We ran r²SCAN on LN-type ZnSnO3 and found that its lattice thermal conductivity along the a axis at 300 K from the Boltzmann transport equation with r2SCAN is 7.70 W m-1 K-1, its component of the lattice thermal conductivity tensor along b at 300 K (DFT-r2SCAN, BTE) is 7.70 W m-1 K-1, its lattice thermal conductivity along the c axis at 300 K (BTE, r2SCAN) is 8.80 W m-1 K-1, its κ-weighted median phonon MFP (r2SCAN, BTE, 300 K) is 63.0 nm, its direction-averaged phonon thermal conductivity of the isotopically pure crystal at 300 K from the Boltzmann transport equation with r2SCAN is 8.16 W m-1 K-1 and its 4-phonon to total scattering rate ratio for heat-carrying modes (phonon BTE, r2SCAN, 300 K) is 12.5 %.
We ran r²SCAN on ScHfMn2Co4 in P4/mmm, tetragonal and found that its density ρ is 8.75 g cm⁻³, its formation energy with respect to competing phases is 26 meV atom⁻¹, its cohesion energy is 4.75 eV per atom and its electronic density of states at the Fermi level N(E_F) is 0.34 per eV per atom.
When ZnAlAsTe in Pmn2_1, orthorhombic is calculated with r²SCAN, the density ρ is 4.80 g cm⁻³, the formation energy with respect to competing phases is 34 meV atom⁻¹ and the cohesion energy is 3.11 eV per atom.
When Pd3SnO8 in P2_1/c, monoclinic is calculated with phonons at Γ and the response to a field (r2SCAN), the AMSET input static dielectric constant ε_0 is 19.2 and the effective phonon energy for polar optical scattering is 54 meV.
When the (312) surface of LiNb6Ir in Pm-3 is calculated with r²SCAN, the surface energy γ is 2.4 J/m².
We ran HSE on Na4TeO5 in P-1, triclinic and found that its theoretical min. direct gap is 4.16 eV.
When V2O5 in P4/nmm, tetragonal is calculated with r2SCAN+rVV10, the magnetic moment is 0.0 Bohr magnetons per atom.
We ran r²SCAN on Y2GaSi2 in Immm, orthorhombic (spin-orbit: if heavy) and found that its line resistivity at 8 nm linewidth and 300 K (square cross-section, r2SCAN with any spin-orbit coupling correction) is 28.7 μΩ cm.